First-principles data

compound & space group & case & functional & energy relative to the unstrained cell [meV/atom] & mean in-plane stress, positive in tension [GPa] \\
\hline
Al3BNP3 & Cm & +2% equibiaxial strain in (010) & PBEsol & 8.789 & 4.569 \\